Calculated properties

We ran optB86b-vdW on a neutral Si vacancy (next to 4 Ge) in Ge4Si3C3 (space group Cm) (30-atom cell, from the pure elements) (remark: doubtful: it includes the strain energy of another functional's geometry) and found that its E_f is -1.0 eV.
We ran MS0 on NbCoAl (space group Pnma) and found that its N(E) within ~0.4 eV of EF is 0.718 states/eV per atom.
When the (110) surface of Hf2TaRu (space group P4/mmm) (4.5 Å film) is calculated with r2SCAN, the average nearest-neighbour interatomic distance is 2.669 angstrom, the vertical distance between the film's topmost and bottommost nuclei is 2.345 angstrom and the min. internuclear distance is 2.641 angstrom.
When the (10-10) surface of Y3Pd2Sn3 (space group P-62m) (6.5 Å film) is calculated with r2SCAN, the electron work function is 3.8 eV.